DFT results

r²SCAN+rVV10 run on uncovered (111) face of In2O3 in its bixbyite form, surface In atom (bonded to 6 O; 1.0 Å below the adsorbate-free surface's top heavy atom) beside reacted WF6 (split into F5W (on In and O) and F (on In)), surface concentration Γ = 0.56 nm⁻² (remark: other products may be lower) finished: shortest bond length In-O = 2.09 Å, longest bond length In-O = 2.31 Å